Formula, Case, Method, Remark, "Segregation energy from its most stable form, off the lattice sites beside an empty Co site, in bulk CoSi2 (negative if bound) [eV]"
tantalum substituting for cobalt at the coincidence interface between Si-terminated CoSi2(111) and N-terminated WC-type TaN(0001), "substituting on the most open Co site, one solute atom per 0.86 nm², matched at 7:12 surface cells, rotated by 10.9°, TaN strained by -2.2% and -2.2%", r²SCAN, "not checked against measurements; an idealized interface, with no sites tried inside the TaN; may depend strongly on the coverage; a lower structure may exist; the clean interface may be only metastable; the solute relaxes over 1 Å off that site", -1.89